Relaxed structures from a DFT study of B at the Σ19 (331)[1-10] symmetric tilt grain boundary in fcc Cu

They can include metastable forms and reference structures, such as a clean host or a free molecule. Learned potentials proposed many of the starting structures, and made any amorphous part.

A bicrystal and its third vector (BCu224), relaxed in r2SCAN:
225
Lattice="10.1135 0 0 5.0567 11.0209 -0.0013 0 -0.0026 23.4262" pbc="T T T"
Cu 6.321 10.591 0.044
Cu 8.847 10.594 0.044
Cu 11.379 10.594 0.044
Cu 13.906 10.591 0.044
Cu 3.792 7.371 0.925
Cu 6.321 7.371 0.924
Cu 8.849 7.371 0.925
Cu 11.377 7.371 0.925
Cu 2.528 1.459 1.102
Cu 5.056 1.461 1.104
Cu 7.584 1.459 1.102
Cu 10.113 1.458 1.1
Cu 3.792 3.485 1.734
Cu 6.321 3.485 1.734
Cu 8.849 3.486 1.729
Cu 11.377 3.486 1.729
Cu 5.056 9.273 1.767
Cu 7.585 9.274 1.767
Cu 10.113 9.275 1.766
Cu 12.641 9.274 1.767
Cu 5.056 5.633 2.309
Cu 7.583 5.635 2.309
Cu 10.112 5.635 2.307
Cu 12.642 5.634 2.308
Cu 1.264 0.129 2.713
Cu 3.791 0.132 2.718
Cu 6.321 0.132 2.719
Cu 8.848 0.129 2.713
Cu 3.791 7.701 3.338
Cu 6.319 7.701 3.338
Cu 8.848 7.703 3.339
Cu 11.376 7.703 3.339
Cu 2.526 2.157 3.478
Cu 5.056 2.157 3.486
Cu 7.585 2.157 3.479
Cu 10.112 2.155 3.474
Cu 3.792 4.247 4.113
Cu 6.319 4.247 4.113
Cu 8.847 4.248 4.106
Cu 11.377 4.248 4.105
Cu 5.055 9.693 4.282
Cu 7.584 9.692 4.285
Cu 10.112 9.696 4.286
Cu 12.641 9.692 4.285
Cu 5.055 6.26 4.916
Cu 7.583 6.26 4.915
Cu 10.112 6.259 4.914
Cu 12.641 6.26 4.915
Cu 1.263 0.686 5.136
Cu 3.789 0.69 5.146
Cu 6.322 0.69 5.147
Cu 8.848 0.686 5.136
Cu 2.528 2.754 5.843
Cu 7.583 2.754 5.843
Cu 10.112 2.755 5.833
Cu 5.055 2.75 5.857
Cu 3.792 8.26 5.851
Cu 6.319 8.26 5.851
Cu 8.85 8.259 5.854
Cu 11.375 8.26 5.854
Cu 8.844 4.817 6.549
Cu 11.38 4.817 6.549
Cu 3.793 4.815 6.556
Cu 6.318 4.815 6.556
Cu 5.055 10.26 6.784
Cu 7.585 10.259 6.787
Cu 10.112 10.264 6.792
Cu 12.639 10.259 6.787
Cu 5.055 6.83 7.423
Cu 7.582 6.83 7.421
Cu 10.112 6.824 7.42
Cu 12.643 6.83 7.421
Cu 1.267 1.259 7.563
Cu 3.789 1.257 7.589
Cu 6.321 1.257 7.589
Cu 8.844 1.259 7.563
Cu 2.532 3.349 8.212
Cu 7.579 3.349 8.212
Cu 5.055 3.351 8.224
Cu 10.112 3.356 8.188
Cu 6.321 8.816 8.37
Cu 8.851 8.81 8.37
Cu 11.374 8.811 8.37
Cu 13.904 8.816 8.37
Cu 3.794 5.376 8.988
Cu 6.316 5.376 8.988
Cu 8.845 5.372 8.983
Cu 11.379 5.372 8.983
Cu 5.055 10.866 9.35
Cu 7.589 10.881 9.383
Cu 10.111 10.88 9.392
Cu 12.633 10.881 9.383
Cu 1.278 2.009 9.929
Cu 8.832 2.008 9.93
Cu 3.797 2.006 9.965
Cu 6.312 2.006 9.965
Cu 7.581 7.246 9.951
Cu 10.111 7.235 9.957
Cu 12.641 7.246 9.951
Cu 5.054 7.257 9.954
Cu 2.545 4.045 10.601
Cu 5.054 4.035 10.608
Cu 7.564 4.045 10.6
Cu 10.112 4.049 10.586
Cu 8.845 9.15 10.786
Cu 6.319 9.167 10.788
Cu 11.374 9.15 10.786
Cu 13.9 9.168 10.788
B 10.115 2.19 11.598
Cu 3.792 5.925 11.673
Cu 6.315 5.924 11.673
Cu 8.841 5.918 11.675
Cu 11.378 5.919 11.675
Cu 1.261 0.447 11.778
Cu 3.795 0.413 11.756
Cu 6.319 0.413 11.757
Cu 8.851 0.448 11.781
Cu 3.798 3.641 12.646
Cu 6.316 3.64 12.645
Cu 8.844 3.605 12.636
Cu 11.383 3.607 12.638
Cu 5.055 9.545 12.824
Cu 10.112 9.537 12.817
Cu 12.643 9.55 12.816
Cu 7.58 9.551 12.816
Cu 2.553 1.726 13.524
Cu 5.056 1.729 13.487
Cu 7.56 1.726 13.524
Cu 3.791 7.52 13.455
Cu 6.32 7.52 13.453
Cu 8.846 7.516 13.45
Cu 11.377 7.515 13.452
Cu 10.113 1.72 13.598
Cu 2.524 5.362 14.022
Cu 5.056 5.38 14.039
Cu 7.588 5.361 14.021
Cu 10.112 5.368 14.029
Cu 8.852 10.861 14.441
Cu 11.373 10.861 14.44
Cu 6.326 10.851 14.462
Cu 13.9 10.851 14.462
Cu 3.793 3.31 15.064
Cu 6.319 3.31 15.064
Cu 8.842 3.317 15.082
Cu 11.384 3.317 15.083
Cu 5.056 8.836 15.211
Cu 7.588 8.837 15.204
Cu 10.113 8.84 15.201
Cu 12.637 8.837 15.204
Cu 3.789 6.754 15.838
Cu 6.323 6.754 15.836
Cu 8.849 6.751 15.833
Cu 11.376 6.751 15.834
Cu 2.525 1.306 16.015
Cu 5.056 1.309 16.004
Cu 7.586 1.306 16.015
Cu 10.112 1.297 16.039
Cu 5.056 4.746 16.643
Cu 2.53 4.749 16.652
Cu 7.582 4.748 16.651
Cu 10.113 4.749 16.654
Cu 6.322 10.302 16.88
Cu 8.848 10.312 16.868
Cu 11.376 10.311 16.868
Cu 13.903 10.302 16.88
Cu 1.264 2.743 17.586
Cu 3.791 2.742 17.576
Cu 6.32 2.742 17.575
Cu 8.847 2.744 17.585
Cu 5.056 8.245 17.578
Cu 7.586 8.248 17.575
Cu 12.638 8.248 17.575
Cu 10.112 8.251 17.571
Cu 3.793 6.192 18.284
Cu 6.318 6.192 18.283
Cu 8.848 6.194 18.284
Cu 11.377 6.194 18.285
Cu 2.526 0.738 18.513
Cu 5.056 0.74 18.509
Cu 7.585 0.739 18.512
Cu 10.112 0.734 18.525
Cu 2.529 4.177 19.148
Cu 5.056 4.176 19.144
Cu 7.583 4.178 19.148
Cu 10.113 4.179 19.15
Cu 6.32 9.744 19.316
Cu 8.849 9.748 19.311
Cu 11.376 9.748 19.311
Cu 13.904 9.744 19.316
Cu 5.055 7.658 19.948
Cu 7.583 7.66 19.945
Cu 10.112 7.661 19.944
Cu 12.642 7.659 19.946
Cu 1.264 2.184 20.091
Cu 3.793 2.183 20.088
Cu 6.319 2.183 20.088
Cu 8.848 2.184 20.091
Cu 3.792 5.636 20.711
Cu 6.32 5.636 20.711
Cu 8.848 5.638 20.711
Cu 11.377 5.638 20.712
Cu 2.527 0.116 21.112
Cu 5.056 0.117 21.116
Cu 7.585 0.116 21.113
Cu 10.113 0.116 21.12
Cu 2.528 3.757 21.661
Cu 5.056 3.757 21.66
Cu 7.585 3.757 21.661
Cu 10.113 3.758 21.663
Cu 6.32 8.99 21.693
Cu 8.848 8.991 21.693
Cu 11.378 8.991 21.693
Cu 13.907 8.99 21.693
Cu 5.056 6.966 22.325
Cu 7.584 6.967 22.324
Cu 10.113 6.967 22.324
Cu 12.642 6.967 22.324
Cu 1.264 1.853 22.503
Cu 3.792 1.853 22.502
Cu 6.321 1.854 22.502
Cu 8.848 1.853 22.503
Cu 3.792 5.078 23.381
Cu 6.321 5.078 23.381
Cu 8.848 5.08 23.381
Cu 11.378 5.08 23.381

A bicrystal and its third vector (BCu56), relaxed in r2SCAN:
57
Lattice="2.5284 0 0.0001 0 11.0209 0.0017 0.0013 0.0037 23.5411" pbc="T T T"
Cu 1.267 10.581 0.042
Cu 1.265 7.372 0.931
Cu 0.002 1.452 1.102
Cu 1.266 3.483 1.724
Cu 0.002 9.275 1.773
Cu 0.001 5.632 2.309
Cu 1.266 0.132 2.72
Cu 1.266 7.705 3.346
Cu 0.002 2.161 3.482
Cu 1.265 4.255 4.108
Cu 0.001 9.694 4.295
Cu 0.001 6.266 4.921
Cu 1.265 0.69 5.145
Cu 0.001 2.768 5.842
Cu 1.265 8.263 5.866
Cu 1.265 4.829 6.559
Cu 0.001 10.261 6.801
Cu 0.001 6.837 7.434
Cu 1.265 1.274 7.564
Cu 0.001 3.375 8.21
Cu 1.265 8.803 8.398
Cu 1.265 5.396 9.002
Cu 0.001 10.852 9.343
Cu 1.265 2.006 9.924
Cu 0 7.255 9.993
Cu 2.528 4.086 10.635
Cu 1.265 9.184 10.833
B 0.002 2.213 11.64
Cu 1.264 5.976 11.742
Cu 1.265 0.462 11.846
Cu 1.265 3.66 12.726
Cu 0.002 9.555 12.882
Cu 1.267 7.533 13.554
Cu 0.001 1.745 13.684
Cu 0.002 5.391 14.125
Cu 1.266 10.847 14.552
Cu 1.266 3.356 15.196
Cu 0.002 8.838 15.3
Cu 1.267 6.759 15.941
Cu 0.003 1.317 16.122
Cu 0.002 4.77 16.778
Cu 1.267 10.312 16.973
Cu 1.267 2.755 17.694
Cu 0.003 8.256 17.678
Cu 1.267 6.207 18.405
Cu 0.003 0.746 18.613
Cu 0.003 4.187 19.268
Cu 1.267 9.754 19.414
Cu 0.003 7.67 20.058
Cu 1.267 2.19 20.199
Cu 1.267 5.648 20.833
Cu 0.003 0.125 21.216
Cu 0.003 3.76 21.781
Cu 1.267 9.008 21.798
Cu 0.003 6.99 22.444
Cu 1.268 1.851 22.614
Cu 1.267 5.098 23.491
